First-principles data

crystal; system; functional; d_min(O-Ru) [Å]; net atomic charge of the O solute from Bader analysis [e]; volume of the O solute's Voronoi cell [Å^3]
interstitial O at the asymmetric 77° grain boundary (9 -5 -4 -3)/(-3 8 -5 -7) in hcp Ru; site ranked 1 of 116 from the most stable by a learned potential, 1.09 solute atoms per nm²; r²SCAN; 2.04; -0.99; 13.0